Relaxed structures from a DFT study of Si on C's site near the interface of SiO2 on 4H-SiC(11-20)

They can include metastable forms and reference structures, such as a clean host or a free molecule. Learned potentials proposed many of the starting structures, and made any amorphous part.

A periodic cell (C79H4O57Si107), relaxed in r2SCAN:
247
Lattice="10.6618 0 0 0 10.0772 0 0.455 0.5969 26.1351" pbc="T T T"
C 8.104 2.124 0.519
Si 2.801 0.166 0.615
C 2.82 2.089 0.586
C 4.542 7.088 0.633
C 6.419 9.526 0.605
Si 8.119 0.22 0.706
Si 4.568 5.197 0.71
C 10.044 7.234 0.74
Si 6.337 7.633 0.654
Si 1.017 2.647 0.765
Si 6.329 2.734 0.766
C 0.931 4.543 0.78
C 6.335 4.606 0.815
Si 9.918 5.365 0.786
C 1.081 9.525 0.754
Si 1.169 7.681 0.889
Si 9.018 2.743 2.137
Si 0.123 0.185 2.225
Si 5.445 0.163 2.156
Si 3.694 2.683 2.185
C 3.682 4.568 2.238
C 7.261 7.121 2.221
Si 3.714 7.725 2.242
Si 9.04 7.785 2.234
C 3.671 9.63 2.193
C 9.01 9.672 2.227
C 0.117 2.07 2.261
C 5.46 2.052 2.257
C 9.024 4.635 2.271
Si 1.908 5.177 2.291
Si 7.244 5.237 2.309
C 1.977 7.048 2.376
C 2.792 2.076 3.744
C 8.131 2.105 3.722
C 6.352 9.633 3.725
Si 2.799 0.183 3.751
Si 8.124 0.212 3.759
Si 1.009 2.697 3.797
Si 6.347 2.698 3.785
C 1.013 4.58 3.824
C 6.344 4.589 3.817
Si 4.572 5.216 3.786
Si 9.905 5.23 3.811
C 4.603 7.117 3.779
C 9.908 7.132 3.788
Si 1.031 7.736 3.832
Si 6.372 7.749 3.768
C 1.024 9.626 3.768
Si 0.131 0.187 5.315
Si 5.461 0.186 5.29
C 0.126 2.079 5.332
C 5.46 2.079 5.321
Si 3.681 2.703 5.3
Si 9.013 2.713 5.296
C 3.683 4.594 5.327
C 9.013 4.601 5.338
Si 7.235 5.228 5.343
C 7.243 7.125 5.32
Si 3.693 7.743 5.323
Si 9.017 7.754 5.324
C 3.685 9.632 5.302
C 9.009 9.645 5.305
Si 1.907 5.223 5.35
C 1.914 7.119 5.366
Si 8.125 0.195 6.848
C 2.793 2.085 6.846
C 8.122 2.089 6.843
C 6.347 9.638 6.841
Si 2.796 0.189 6.851
Si 1.014 2.71 6.872
Si 6.344 2.709 6.863
C 1.018 4.599 6.887
C 6.346 4.598 6.876
Si 4.571 5.229 6.872
Si 9.903 5.232 6.872
C 4.572 7.125 6.871
C 9.904 7.129 6.866
Si 1.021 7.749 6.894
Si 6.35 7.75 6.859
C 1.018 9.638 6.86
Si 5.458 0.194 8.39
Si 10.792 0.195 8.401
C 5.453 2.088 8.404
C 10.786 2.092 8.417
Si 3.676 2.712 8.392
Si 9.008 2.714 8.392
C 3.682 4.602 8.414
C 9.013 4.603 8.403
Si 1.907 5.234 8.428
Si 7.234 5.233 8.41
C 1.905 7.129 8.443
C 7.234 7.13 8.403
Si 3.682 7.75 8.419
Si 9.014 7.754 8.402
C 3.682 9.639 8.399
C 9.012 9.643 8.392
C 2.785 2.09 9.926
C 8.111 2.09 9.928
Si 6.336 2.715 9.949
C 6.345 4.602 9.949
Si 9.905 5.235 9.938
C 9.904 7.13 9.94
Si 6.338 7.756 9.94
C 1.019 9.647 9.942
C 6.342 9.646 9.933
Si 2.797 10.27 9.947
Si 8.119 10.273 9.931
Si 1.01 2.724 9.964
C 1.023 4.613 9.972
Si 4.569 5.236 9.96
C 4.561 7.13 9.969
Si 1.018 7.758 9.991
C 5.438 2.098 11.5
C 10.762 2.109 11.513
Si 3.663 2.719 11.46
Si 8.993 2.717 11.462
C 3.687 4.608 11.505
C 9.015 4.604 11.465
Si 1.917 5.245 11.526
Si 7.236 5.239 11.479
C 7.23 7.133 11.469
Si 3.681 7.75 11.535
Si 9.009 7.758 11.464
C 3.691 9.634 11.498
C 9.018 9.645 11.462
Si 5.461 10.281 11.482
Si 10.786 10.293 11.467
C 1.904 7.142 11.573
C 2.728 2.063 12.937
C 8.076 2.063 12.986
Si 6.328 2.731 13.047
C 6.357 4.619 13.034
Si 9.931 5.247 12.98
C 9.889 7.126 12.983
Si 6.361 7.772 13.008
C 1 9.688 12.989
C 6.368 9.656 12.998
Si 8.141 10.238 13.015
Si 2.784 10.264 13.027
Si 1.001 2.743 13.069
C 1.06 4.618 13.068
Si 4.57 5.219 13.07
C 4.572 7.118 13.08
Si 0.957 7.824 13.116
Si 3.599 2.616 14.432
Si 8.936 2.754 14.429
C 8.998 4.618 14.474
Si 7.272 5.333 14.509
C 7.287 7.19 14.524
Si 9.046 7.694 14.536
C 9.086 9.553 14.531
C 3.813 9.678 14.532
Si 10.765 10.288 14.502
C 5.382 2.069 14.593
C 10.669 2.081 14.579
C 3.749 4.469 14.619
Si 5.558 10.278 14.575
Si 1.968 5.148 14.682
Si 3.901 7.832 14.705
Si 1.84 7.307 15.327
H 8.578 9.939 15.422
H 2.803 2.251 15.633
O 9.771 6.871 15.823
O 6.349 9.545 15.826
O 0.956 9.852 15.818
O 8.362 2.329 15.923
O 5.489 2.694 15.917
O 0.877 4.78 15.869
O 6.431 5.026 15.87
Si 9.972 5.236 15.927
O 3.475 10.052 15.921
O 10.9 2.359 16.037
Si 5.004 4.279 16.022
O 4.896 7.401 15.951
Si 6.439 7.903 16.021
Si 2.142 0.43 16.796
Si 9.557 2.765 16.953
O 1.555 7.377 16.993
O 9.477 4.386 17.231
O 7.159 7.493 17.411
O 4.391 4.6 17.465
O 9.509 2.009 18.339
Si 1.703 7.631 18.596
O 3.245 8.073 18.872
Si 7.19 8.084 18.927
Si 4.623 4.239 19.016
O 5.819 8.931 19.034
O 0.561 8.691 19.112
O 8.568 8.918 19.053
O 3.946 2.832 19.33
O 6.198 4.153 19.351
O 1.517 6.338 19.584
O 3.795 10.419 19.564
Si 4.343 8.936 19.686
Si 9.333 2.03 19.943
O 3.918 5.361 19.922
Si 9.904 9.132 19.954
O 7.198 7.023 20.137
Si 3.317 1.682 20.242
O 1.72 1.873 20.262
O 9.873 0.599 20.416
O 7.804 2.325 20.351
O 10.208 3.17 20.677
Si 6.901 3.611 20.712
Si 2.519 5.664 20.68
O 4.48 8.527 21.243
Si 1.027 2.934 21.263
O 1.82 4.338 21.262
O 7.72 4.829 21.37
O 9.825 8.357 21.369
Si 7.163 6.325 21.599
O 3.729 1.696 21.804
O 5.773 3.227 21.781
O 2.958 6.566 21.963
O 5.648 6.369 22.186
Si 4.349 7.335 22.326
Si 4.991 2.153 22.68
O 8.127 7.01 22.703
O 1.027 2.326 22.773
Si 9.036 8.343 22.782
O 5.925 0.885 22.977
O 8.055 9.592 23.085
O 4.327 7.926 23.836
Si 7.228 0.645 23.906
O 8.083 2.03 23.924
O 10.041 3.782 24.039
O 10.149 8.27 23.964
O 4.511 2.841 24.051
Si 0.863 3.15 24.151
O 2.231 4.037 24.332
O 7.593 4.567 24.434
Si 8.647 3.309 24.742
Si 3.639 3.66 25.119
Si 3.945 8.359 25.342
Si 10.303 8.981 25.4
O 6.491 10.452 25.36
O 4.331 5.086 25.521
Si 7.769 5.8 25.506
O 7.45 7.423 25.46
O 0.964 9.965 25.528
O 3.866 9.998 25.472
O 9.147 10.116 25.517
O 0.763 2.468 25.625
H 6.016 2.883 25.739
O 9.379 5.655 25.683
O 2.464 7.75 25.702
H 1.914 5.538 26.045

A periodic cell (C79H4O57Si107, charge +1, net moment 1 μB), relaxed in r2SCAN:
247
Lattice="10.6618 0 0 0 10.0772 0 0.455 0.5969 26.1351" pbc="T T T"
C 8.099 2.115 0.521
Si 2.81 0.158 0.614
C 2.833 2.082 0.566
C 6.415 9.524 0.637
Si 8.115 0.216 0.723
Si 4.571 5.197 0.726
C 4.555 7.083 0.675
C 10.054 7.222 0.747
Si 6.344 7.627 0.667
Si 1.024 2.632 0.754
Si 6.326 2.727 0.765
C 0.932 4.529 0.767
C 6.333 4.599 0.811
Si 9.92 5.353 0.776
C 1.092 9.515 0.757
Si 1.181 7.669 0.884
Si 9.02 2.728 2.126
Si 5.446 0.147 2.17
Si 0.127 0.17 2.219
C 0.12 2.053 2.248
Si 3.698 2.666 2.175
C 3.683 4.549 2.239
C 7.271 7.106 2.222
Si 9.047 7.769 2.233
C 3.673 9.616 2.196
C 9.016 9.656 2.231
C 5.46 2.035 2.254
C 9.025 4.617 2.259
Si 1.91 5.159 2.277
Si 7.248 5.222 2.301
Si 3.718 7.713 2.255
C 1.984 7.028 2.368
Si 2.797 0.161 3.742
C 2.791 2.053 3.731
C 8.131 2.081 3.712
C 6.355 9.609 3.729
Si 8.125 0.189 3.754
Si 1.01 2.674 3.779
Si 6.349 2.676 3.774
C 1.013 4.554 3.806
C 6.346 4.565 3.806
Si 4.575 5.192 3.776
Si 9.908 5.206 3.794
C 4.609 7.093 3.779
C 9.913 7.107 3.781
Si 1.033 7.712 3.814
Si 6.376 7.726 3.761
C 1.025 9.601 3.76
Si 0.128 0.157 5.297
Si 5.459 0.156 5.279
C 0.124 2.047 5.311
C 5.459 2.049 5.307
Si 3.681 2.672 5.28
Si 9.013 2.682 5.277
C 3.683 4.562 5.312
C 9.014 4.568 5.319
Si 1.91 5.192 5.322
Si 7.239 5.197 5.324
C 1.918 7.087 5.34
C 7.248 7.093 5.307
Si 3.694 7.713 5.306
Si 9.018 7.723 5.305
C 3.684 9.602 5.291
C 9.009 9.614 5.296
Si 8.12 0.158 6.828
C 2.79 2.046 6.826
C 8.12 2.051 6.826
Si 1.013 2.671 6.839
Si 6.344 2.672 6.84
Si 4.575 5.19 6.843
Si 9.906 5.194 6.842
C 4.577 7.085 6.847
C 9.906 7.091 6.843
Si 6.35 7.713 6.834
C 1.014 9.599 6.844
C 6.344 9.6 6.829
Si 2.792 10.228 6.83
C 1.017 4.558 6.855
C 6.348 4.56 6.857
Si 1.021 7.712 6.851
C 5.452 2.043 8.383
C 10.783 2.045 8.382
Si 3.677 2.664 8.362
Si 9.007 2.671 8.365
C 3.685 4.553 8.383
C 9.015 4.558 8.377
Si 1.911 5.186 8.377
Si 7.239 5.189 8.38
C 1.909 7.081 8.383
C 7.236 7.084 8.376
Si 3.682 7.704 8.377
Si 9.011 7.712 8.365
C 3.675 9.592 8.381
C 9.005 9.6 8.373
Si 5.45 10.226 8.367
Si 10.783 10.23 8.375
C 2.785 2.032 9.901
C 8.11 2.044 9.912
Si 1.011 2.665 9.911
Si 6.337 2.663 9.918
C 1.028 4.554 9.919
C 6.352 4.55 9.922
Si 4.578 5.178 9.914
Si 9.913 5.187 9.894
C 4.566 7.071 9.921
C 9.905 7.083 9.901
Si 1.018 7.706 9.9
Si 6.336 7.704 9.9
C 1.005 9.593 9.927
C 6.331 9.594 9.914
Si 2.785 10.214 9.919
Si 8.107 10.229 9.9
Si 3.673 2.642 11.427
Si 8.998 2.666 11.438
C 9.028 4.55 11.429
Si 1.935 5.189 11.438
Si 7.25 5.179 11.44
C 1.907 7.08 11.441
C 7.235 7.075 11.43
Si 8.989 7.716 11.404
C 8.986 9.602 11.444
Si 10.763 10.232 11.45
C 5.448 2.038 11.474
C 10.759 2.037 11.453
C 3.698 4.535 11.463
Si 3.687 7.683 11.463
C 3.672 9.564 11.476
Si 5.438 10.221 11.452
C 2.743 1.966 12.912
Si 9.935 5.211 12.915
C 9.859 7.089 12.934
Si 0.931 7.734 12.898
C 8.096 2.042 13.005
Si 1.009 2.649 12.971
Si 6.337 2.653 13.023
C 1.053 4.546 12.955
C 6.4 4.545 13.012
Si 4.62 5.133 12.992
C 4.625 7.014 12.974
Si 6.367 7.713 12.955
C 0.967 9.614 13.029
C 6.312 9.595 12.986
Si 2.758 10.159 13.011
Si 8.089 10.22 12.981
Si 3.605 2.485 14.437
Si 8.983 2.761 14.445
C 10.714 2.096 14.505
C 9.069 4.646 14.47
Si 7.294 5.298 14.486
C 7.263 7.155 14.508
Si 8.995 7.733 14.467
C 9.009 9.573 14.477
Si 10.69 10.295 14.537
C 5.398 1.956 14.553
C 3.847 4.401 14.561
Si 2.006 4.499 14.557
Si 3.936 7.554 14.59
C 3.688 9.439 14.566
Si 5.465 10.152 14.575
Si 1.752 7.131 14.913
H 8.487 9.919 15.377
O 1.11 5.611 15.572
H 2.972 2.023 15.68
O 0.443 2.655 15.841
Si 10.015 5.44 15.848
O 9.692 7.025 15.834
O 6.245 9.457 15.846
O 5.564 2.6 15.861
O 6.49 4.943 15.862
O 4.875 7.225 15.901
O 3.14 9.682 15.93
O 8.562 2.431 16.02
Si 5.063 4.179 15.995
Si 6.397 7.824 16.038
O 0.565 9.959 16.052
Si 1.74 8.882 16.297
Si 9.848 2.897 16.92
O 9.894 4.539 17.177
O 4.361 4.549 17.382
O 7.101 7.521 17.465
O 1.558 8.029 17.635
O 9.908 2.165 18.32
Si 4.514 4.345 18.978
Si 7.263 8.165 18.966
O 8.695 8.945 19.012
Si 1.729 8.015 19.238
O 5.914 9.052 19.155
O 4.028 2.869 19.32
O 6.062 4.497 19.385
O 3.33 8.12 19.413
O 0.704 9.178 19.691
O 3.841 10.504 19.702
O 3.617 5.401 19.769
Si 9.362 2.251 19.853
O 7.81 2.647 19.873
O 1.341 6.637 19.994
Si 4.508 9.081 19.953
Si 9.817 9.359 20.134
O 1.736 2.04 20.245
O 7.297 7.132 20.195
Si 3.332 1.806 20.288
O 9.568 0.816 20.518
Si 6.892 3.768 20.573
O 10.207 3.318 20.708
Si 2.454 5.777 20.824
Si 1.014 3.032 21.308
O 7.785 4.875 21.314
O 1.779 4.45 21.422
O 9.645 8.508 21.468
O 4.744 8.688 21.497
Si 7.233 6.353 21.615
O 5.899 3.174 21.671
O 3.704 1.891 21.851
O 3.096 6.646 22.03
O 5.703 6.336 22.154
Si 4.491 7.378 22.419
Si 5.036 2.261 22.67
O 1.001 2.322 22.768
O 8.147 6.965 22.793
Si 8.95 8.359 22.902
O 5.865 0.942 23.025
O 7.909 9.539 23.215
O 8.069 2.019 23.931
O 4.476 7.868 23.949
Si 7.154 0.674 23.961
O 4.611 3.026 24.012
O 10.132 8.282 23.999
O 10.037 3.771 24.05
Si 0.857 3.134 24.16
O 2.231 4.011 24.328
O 7.588 4.557 24.434
Si 8.64 3.299 24.746
Si 3.651 3.692 25.113
Si 3.976 8.345 25.396
Si 10.306 8.987 25.431
O 6.454 10.507 25.424
O 4.296 5.128 25.543
Si 7.765 5.795 25.5
O 7.446 7.42 25.47
O 0.975 9.955 25.532
O 3.876 9.984 25.478
O 9.151 10.12 25.54
O 0.763 2.444 25.626
H 6.007 2.891 25.74
O 9.375 5.656 25.674
O 2.483 7.74 25.701
H 1.913 5.528 26.033

A periodic cell (C79H4O57Si107, charge -1, net moment 1 μB), relaxed in r2SCAN:
247
Lattice="10.6618 0 0 0 10.0772 0 0.455 0.5969 26.1351" pbc="T T T"
C 8.103 2.119 0.519
Si 2.809 0.158 0.622
C 2.826 2.082 0.578
C 6.414 9.531 0.621
Si 8.117 0.217 0.722
Si 4.572 5.195 0.73
C 4.554 7.08 0.674
C 10.055 7.226 0.749
Si 6.34 7.634 0.671
Si 1.021 2.635 0.762
Si 6.328 2.729 0.771
C 0.932 4.533 0.766
C 6.336 4.6 0.814
Si 9.92 5.357 0.783
C 1.091 9.517 0.75
Si 1.181 7.672 0.89
Si 9.023 2.732 2.134
Si 5.447 0.145 2.165
Si 0.132 0.173 2.22
C 0.12 2.056 2.249
Si 3.696 2.67 2.186
C 3.684 4.552 2.239
C 7.272 7.11 2.217
Si 9.046 7.774 2.239
C 3.675 9.618 2.192
C 9.016 9.661 2.227
C 5.461 2.037 2.254
C 9.028 4.621 2.26
Si 1.911 5.161 2.283
Si 7.25 5.228 2.306
Si 3.725 7.718 2.26
C 1.985 7.032 2.368
Si 2.799 0.166 3.742
C 2.794 2.057 3.735
C 8.134 2.087 3.71
C 6.357 9.616 3.722
Si 8.125 0.195 3.762
Si 1.014 2.678 3.786
Si 6.352 2.682 3.78
C 1.016 4.559 3.808
C 6.35 4.572 3.805
Si 4.578 5.2 3.782
Si 9.911 5.212 3.801
C 4.611 7.097 3.778
C 9.913 7.112 3.777
Si 1.032 7.72 3.822
Si 6.376 7.735 3.759
C 1.028 9.608 3.753
Si 0.134 0.156 5.3
Si 5.469 0.166 5.283
C 0.129 2.052 5.312
C 5.464 2.057 5.307
Si 3.687 2.679 5.288
Si 9.016 2.69 5.284
C 3.69 4.568 5.312
C 9.018 4.575 5.32
Si 1.915 5.201 5.33
Si 7.242 5.205 5.33
C 1.923 7.093 5.334
C 7.251 7.102 5.302
Si 3.698 7.721 5.308
Si 9.025 7.733 5.309
C 3.69 9.61 5.288
C 9.015 9.62 5.292
Si 2.799 0.162 6.837
Si 8.125 0.166 6.827
C 2.797 2.055 6.826
C 8.126 2.059 6.824
Si 6.35 2.68 6.846
Si 9.912 5.204 6.849
C 4.582 7.094 6.838
C 9.91 7.098 6.84
Si 1.024 7.723 6.847
Si 6.355 7.724 6.839
C 1.022 9.609 6.838
C 6.352 9.61 6.824
Si 1.02 2.68 6.85
C 1.024 4.568 6.858
C 6.353 4.569 6.858
Si 4.58 5.201 6.851
C 5.458 2.051 8.384
C 10.789 2.056 8.387
Si 3.681 2.677 8.369
Si 9.015 2.68 8.368
C 3.69 4.565 8.386
C 9.023 4.567 8.378
Si 1.916 5.197 8.391
Si 7.246 5.201 8.388
C 1.918 7.093 8.37
C 7.246 7.094 8.37
Si 3.694 7.718 8.374
Si 9.021 7.721 8.369
C 3.686 9.604 8.376
C 9.016 9.61 8.369
Si 5.46 10.23 8.37
Si 10.797 10.242 8.378
C 2.791 2.046 9.901
C 8.118 2.052 9.903
Si 1.017 2.682 9.926
Si 6.344 2.676 9.926
C 1.031 4.566 9.933
C 6.358 4.563 9.924
Si 4.583 5.194 9.922
Si 9.917 5.197 9.906
C 4.58 7.086 9.907
C 9.921 7.091 9.892
Si 1.033 7.717 9.893
Si 6.351 7.719 9.896
C 1.02 9.607 9.915
C 6.346 9.607 9.912
Si 2.797 10.228 9.915
Si 8.123 10.237 9.904
Si 3.672 2.667 11.431
Si 9.002 2.675 11.435
C 9.029 4.558 11.437
Si 7.254 5.195 11.448
C 1.927 7.088 11.413
C 7.266 7.09 11.415
Si 3.706 7.698 11.45
Si 9.024 7.718 11.412
C 9.012 9.604 11.435
Si 10.78 10.258 11.44
C 5.448 2.054 11.477
C 10.768 2.064 11.471
C 3.697 4.556 11.466
Si 1.927 5.195 11.476
C 3.69 9.584 11.469
Si 5.456 10.238 11.459
C 2.743 2.005 12.909
Si 9.944 5.197 12.947
C 4.678 7.039 12.934
C 9.902 7.079 12.93
Si 6.414 7.724 12.947
Si 0.973 7.788 12.859
C 8.091 2.021 12.967
Si 1.01 2.678 13.023
Si 6.346 2.681 13.022
C 1.066 4.547 13.026
C 6.379 4.565 13.012
Si 4.592 5.152 13.016
C 6.339 9.61 12.986
C 0.992 9.654 12.986
Si 2.787 10.209 13.002
Si 8.116 10.197 12.977
Si 3.612 2.522 14.424
Si 8.954 2.713 14.414
C 10.689 2.048 14.548
C 9.019 4.584 14.462
Si 7.284 5.29 14.491
C 7.303 7.15 14.507
Si 3.995 7.722 14.491
Si 9.066 7.656 14.498
C 9.041 9.513 14.471
C 3.78 9.581 14.54
Si 10.708 10.256 14.505
C 5.413 2.021 14.563
C 3.758 4.397 14.584
Si 1.969 5.014 14.64
Si 5.522 10.23 14.578
Si 1.906 7.188 14.765
H 8.538 9.882 15.371
H 2.902 2.053 15.626
O 9.759 6.849 15.821
O 4.888 7.316 15.84
O 6.308 9.505 15.837
O 8.416 2.282 15.929
O 5.515 2.655 15.891
O 0.913 4.797 15.886
O 6.432 4.991 15.856
Si 9.994 5.221 15.915
O 3.191 9.715 15.905
O 0.29 2.384 15.977
Si 5.004 4.234 15.987
Si 6.421 7.863 16.002
O 0.602 9.848 15.993
Si 1.824 8.83 16.23
Si 9.638 2.735 16.925
O 9.509 4.356 17.219
O 4.353 4.587 17.415
O 7.087 7.563 17.462
O 1.663 8.063 17.623
O 9.664 1.991 18.335
Si 4.54 4.31 18.983
Si 7.27 8.179 18.96
O 8.714 8.94 19.038
Si 1.781 7.994 19.207
O 5.939 9.091 19.202
O 4.084 2.813 19.309
O 6.093 4.447 19.39
O 3.385 8.048 19.447
O 0.741 9.136 19.703
O 3.773 10.454 19.698
Si 9.296 2.164 19.899
O 3.655 5.318 19.851
O 1.375 6.606 19.945
Si 4.515 9.07 19.966
O 7.744 2.531 20.077
Si 9.856 9.317 20.15
O 1.749 2.07 20.23
O 7.289 7.129 20.183
Si 3.335 1.786 20.273
O 9.614 0.761 20.601
Si 6.869 3.756 20.633
O 10.185 3.278 20.657
Si 2.455 5.761 20.826
Si 0.987 3.036 21.286
O 7.782 4.879 21.328
O 1.717 4.469 21.434
O 9.682 8.436 21.47
O 4.736 8.706 21.523
Si 7.221 6.36 21.605
O 5.82 3.279 21.741
O 3.714 1.849 21.838
O 3.079 6.648 22.035
O 5.689 6.344 22.141
Si 4.476 7.38 22.422
Si 5.019 2.257 22.681
O 0.987 2.333 22.754
O 8.119 6.976 22.796
Si 8.96 8.347 22.896
O 5.912 0.966 22.983
O 7.947 9.559 23.183
Si 7.185 0.686 23.942
O 8.098 2.031 23.923
O 4.573 2.95 24.05
O 4.467 7.857 23.955
O 10.128 8.267 24.008
O 10.044 3.789 24.052
Si 0.861 3.142 24.153
O 2.237 4.015 24.321
O 7.594 4.563 24.435
Si 8.65 3.31 24.755
Si 3.643 3.681 25.133
Si 3.975 8.344 25.404
Si 10.305 8.985 25.436
O 6.47 10.509 25.393
O 4.309 5.115 25.539
Si 7.764 5.799 25.508
O 7.442 7.423 25.468
O 0.975 9.953 25.521
O 3.877 9.984 25.477
O 9.151 10.121 25.533
O 0.769 2.451 25.618
H 6.017 2.898 25.738
O 9.375 5.662 25.678
O 2.479 7.742 25.702
H 1.913 5.531 26.033

A periodic cell (C79H4O57Si107, charge -2), relaxed in r2SCAN:
247
Lattice="10.6618 0 0 0 10.0772 0 0.455 0.5969 26.1351" pbc="T T T"
C 8.106 2.119 0.515
Si 2.81 0.156 0.624
C 2.83 2.081 0.577
C 6.409 9.534 0.613
Si 8.117 0.215 0.721
Si 4.575 5.194 0.733
C 4.551 7.077 0.673
C 10.052 7.226 0.746
Si 6.335 7.639 0.674
C 1.091 9.517 0.743
Si 1.027 2.636 0.767
Si 6.33 2.727 0.774
C 0.934 4.533 0.762
C 6.338 4.598 0.813
Si 9.922 5.356 0.785
Si 1.179 7.671 0.891
Si 9.028 2.731 2.135
Si 5.446 0.137 2.159
Si 0.136 0.173 2.215
C 0.125 2.053 2.248
Si 3.699 2.668 2.189
C 3.685 4.55 2.237
C 7.27 7.11 2.213
Si 9.042 7.774 2.241
C 3.676 9.615 2.187
C 9.017 9.661 2.222
C 5.465 2.033 2.253
C 9.031 4.619 2.257
Si 1.912 5.16 2.284
Si 7.253 5.228 2.308
Si 3.727 7.72 2.263
C 1.982 7.031 2.367
Si 2.8 0.164 3.737
C 2.8 2.054 3.736
C 8.14 2.086 3.707
C 1.028 9.606 3.747
C 6.357 9.617 3.72
Si 8.124 0.194 3.764
Si 1.019 2.676 3.785
Si 6.357 2.681 3.78
C 1.018 4.556 3.806
C 6.353 4.572 3.802
Si 4.58 5.2 3.782
Si 9.912 5.212 3.801
C 4.606 7.096 3.778
C 9.907 7.11 3.774
Si 1.028 7.72 3.824
Si 6.371 7.738 3.754
Si 0.135 0.151 5.298
Si 5.473 0.168 5.284
C 0.134 2.049 5.31
C 5.469 2.057 5.306
Si 3.693 2.677 5.288
Si 9.021 2.689 5.284
C 3.694 4.566 5.311
C 9.019 4.574 5.319
Si 1.918 5.201 5.33
Si 7.243 5.205 5.329
C 1.918 7.091 5.332
C 7.244 7.103 5.3
Si 3.693 7.721 5.308
Si 9.021 7.734 5.309
C 3.69 9.609 5.286
C 9.017 9.619 5.289
Si 2.802 0.161 6.838
Si 8.126 0.164 6.824
C 2.802 2.054 6.825
C 8.13 2.056 6.824
Si 1.024 2.68 6.85
Si 6.354 2.679 6.845
Si 9.915 5.202 6.848
C 4.577 7.094 6.837
C 9.905 7.097 6.839
Si 1.02 7.723 6.843
Si 6.351 7.726 6.839
C 1.024 9.608 6.837
C 6.353 9.609 6.822
C 1.028 4.567 6.855
C 6.355 4.568 6.858
Si 4.58 5.202 6.85
C 5.463 2.049 8.383
C 10.793 2.055 8.386
Si 3.684 2.676 8.37
Si 9.02 2.679 8.365
C 3.692 4.564 8.385
C 9.027 4.566 8.376
Si 1.918 5.196 8.388
Si 7.249 5.201 8.388
C 1.912 7.092 8.368
C 7.241 7.093 8.368
Si 3.691 7.719 8.374
Si 9.016 7.72 8.367
C 3.688 9.603 8.376
C 9.017 9.609 8.37
Si 5.461 10.227 8.368
Si 10.8 10.243 8.379
C 2.795 2.044 9.902
C 8.122 2.052 9.903
Si 1.022 2.681 9.924
Si 6.348 2.675 9.925
C 1.033 4.565 9.933
C 6.363 4.562 9.923
Si 4.585 5.192 9.92
Si 9.918 5.198 9.905
C 4.575 7.084 9.906
C 9.917 7.09 9.891
Si 1.031 7.717 9.892
Si 6.346 7.72 9.892
C 1.022 9.605 9.913
C 6.347 9.607 9.915
Si 2.799 10.225 9.913
Si 8.126 10.237 9.905
Si 3.677 2.666 11.429
Si 9.007 2.675 11.435
C 9.032 4.557 11.437
Si 7.256 5.194 11.444
C 1.924 7.087 11.412
C 7.262 7.088 11.412
Si 3.702 7.698 11.447
Si 9.02 7.72 11.41
C 9.013 9.604 11.437
Si 10.78 10.256 11.435
C 5.452 2.054 11.478
C 10.773 2.062 11.47
C 3.699 4.555 11.466
Si 1.928 5.197 11.476
C 3.691 9.583 11.473
Si 5.458 10.239 11.463
C 2.746 2.005 12.91
Si 9.947 5.195 12.944
C 4.679 7.041 12.933
C 9.897 7.079 12.93
Si 6.417 7.725 12.943
Si 0.969 7.79 12.851
C 8.094 2.019 12.97
Si 1.012 2.679 13.025
Si 6.349 2.68 13.021
C 1.067 4.546 13.026
C 6.381 4.564 13.012
Si 4.591 5.154 13.013
C 6.344 9.608 12.991
C 0.993 9.655 12.987
Si 2.791 10.209 13.006
Si 8.119 10.194 12.979
Si 3.612 2.524 14.422
Si 8.958 2.714 14.412
C 9.021 4.586 14.464
Si 7.285 5.289 14.489
C 7.303 7.149 14.506
Si 3.995 7.723 14.488
Si 9.065 7.657 14.495
C 9.044 9.515 14.477
C 3.781 9.582 14.544
Si 10.712 10.256 14.506
C 5.414 2.02 14.562
C 10.692 2.048 14.552
C 3.763 4.398 14.584
Si 1.972 5.01 14.633
Si 5.523 10.231 14.575
Si 1.907 7.185 14.755
H 8.544 9.883 15.378
H 2.907 2.059 15.629
O 9.756 6.853 15.825
O 4.888 7.315 15.84
O 6.307 9.505 15.841
O 8.419 2.288 15.932
O 5.52 2.655 15.895
O 0.916 4.803 15.887
O 6.436 4.991 15.859
Si 9.998 5.225 15.911
O 3.195 9.708 15.917
O 0.294 2.385 15.985
Si 5.008 4.232 15.98
Si 6.419 7.864 15.995
O 0.602 9.851 16
Si 1.823 8.825 16.219
Si 9.64 2.741 16.923
O 9.515 4.362 17.221
O 4.356 4.589 17.411
O 7.084 7.563 17.461
O 1.659 8.056 17.616
O 9.661 1.998 18.338
Si 4.543 4.311 18.976
Si 7.269 8.181 18.953
O 8.714 8.941 19.036
Si 1.782 7.993 19.197
O 5.941 9.096 19.204
O 4.084 2.816 19.308
O 6.097 4.444 19.385
O 3.386 8.051 19.441
O 0.743 9.135 19.697
O 3.774 10.457 19.698
O 3.66 5.319 19.848
Si 9.297 2.165 19.9
O 1.378 6.606 19.94
Si 4.516 9.072 19.963
O 7.744 2.529 20.088
Si 9.859 9.316 20.145
O 1.75 2.07 20.232
O 7.287 7.131 20.178
Si 3.337 1.788 20.273
O 9.617 0.76 20.598
Si 6.869 3.758 20.633
O 10.186 3.277 20.661
Si 2.458 5.762 20.82
Si 0.989 3.036 21.289
O 7.782 4.884 21.323
O 1.719 4.47 21.427
O 9.69 8.433 21.465
O 4.733 8.706 21.521
Si 7.22 6.365 21.601
O 5.814 3.292 21.739
O 3.718 1.85 21.836
O 3.079 6.649 22.03
O 5.688 6.347 22.135
Si 4.475 7.382 22.424
Si 5.023 2.261 22.681
O 0.991 2.334 22.755
O 8.117 6.983 22.787
Si 8.964 8.351 22.892
O 5.927 0.974 22.965
O 7.956 9.569 23.162
Si 7.197 0.693 23.934
O 8.108 2.04 23.911
O 4.575 2.948 24.049
O 10.051 3.792 24.05
O 4.463 7.856 23.953
O 10.127 8.266 24.005
Si 0.867 3.145 24.157
O 2.246 4.014 24.315
O 7.6 4.567 24.431
Si 8.655 3.314 24.759
Si 3.648 3.679 25.139
Si 3.973 8.342 25.409
Si 10.303 8.984 25.437
O 6.476 10.513 25.376
O 4.314 5.114 25.534
Si 7.764 5.8 25.512
O 7.438 7.422 25.464
O 0.973 9.949 25.508
O 3.876 9.982 25.472
O 9.147 10.121 25.524
O 0.776 2.453 25.618
H 6.022 2.903 25.735
O 9.377 5.663 25.676
O 2.476 7.739 25.698
H 1.917 5.532 26.03
